We ran transition-state theory on rev-vdW-DF2//r2SCAN+rVV10 (no better than guessing on published processes) on the initial uptake of HfCl4 after the inhibitor dichlorodimethylsilane (100 Pa; a layer with a one-molecule gap in each cell wherever it stays) on uncovered W(110) vs. NH$_{2}$/NH-terminated amorphous Si$_{3}$N$_{4}$ (4.3 and 4.3 per nm² respectively) (at 10 Pa precursor) (remark: this method missed its lab check on sticking probabilities; first steps on ideal surfaces, not a film's selectivity; one patch of a glass that a learned potential made; the slab has a lower form; this approach missed its lab check on selectivity; uptake on Si3N4 is rough; uptake on W(110) may be too high) and found that its lg of the substrate-to-substrate uptake rate ratio, W(110) divided by Si$_{3}$N$_{4}$, T = 250 °C is 3.0 and its lg of the substrate-to-substrate uptake rate ratio, W(110) divided by Si$_{3}$N$_{4}$, T = 350 °C is 3.2.